formula & space group & system & theory & mean density of states in a window of roughly ±0.2 eV centred on E$_F$ [states/eV per atom] \\
\hline
WIr$_2$Ga & P4/mmm & (110) facet, 4.0 Å thick layer & PBEsol & 0.932 \\
Au$_5$Zn$_4$Al & P4/mmm & (110) facet, 4.5 Å thick layer & PBEsol & 0.349 \\